DFT results

Formula  Symmetry  Theory  Result
C1 La6 Sn2  Fm-3m, No. 225  r2SCAN  plasma frequency 2.45 eV; rms Fermi velocity 3.22 ×10⁵ m/s; resistivity times mean free path 28.7 ×10⁻¹⁶ Ω m²
Ga3 La2 Si1  Pmm2, No. 25  r2SCAN  plasma frequency 3.52 eV; rms Fermi velocity 5.40 ×10⁵ m/s; resistivity times mean free path 22.3 ×10⁻¹⁶ Ω m²; lowest plasma frequency 3.13 eV; highest plasma frequency 3.88 eV; resistivity times mean free path along best axis 18.5 ×10⁻¹⁶ Ω m²